PBEsol+DMFT run on (101)-oriented tetragonal InPd₄Y₅ surface [P4/mmm], 6.9 Å film finished: computed VBM–CBM gap = 0.00 eV